Simulation summary

Pb₃Sn₂SeTe₄ (I4mm), +2.4% [100] uniaxial strain, lateral dimensions fixed by r2SCAN+rVV10 → calculated lowest direct bandgap 0.357 eV
MgCdZn₂Te₄ (R3m) by PBEsol → ΔE_f -0.48 eV per atom
CaAg2La (Fm-3m), on the lattice of CaMg2La by r2SCAN → average nearest-neighbor distance 3.443 angstrom, average Ag-site bond length (8 nearest neighbors) 3.443 angstrom
NiAs-type AlAs, +1.2% equibiaxial strain in (0001) by GFN1-xTB (tight binding) (remark: doubtful: it relaxed to a cell whose proportions differ from the given one's by over 8%) → strain energy 2.066 meV/atom, ⟨σ_∥⟩ (tension positive) 1.861 GPa
La₄CdNiO₄ (Cmmm) by HSE06 → calculated energy gap 0.00 eV
Mg₆TlGaN (F4̄3m) by HSE06 → calculated energy gap 0.00 eV
InFeF₆ (P1̄), uniaxially strained by -1% along [112̄0] by HSE06 → calculated energy gap 5.11 eV
BaPt3P (P4mm) by HSE06 (remark: doubtful: it relaxed to a cell whose proportions differ from the given one's by over 8%) → mean atomic volume 19.6 A^3/atom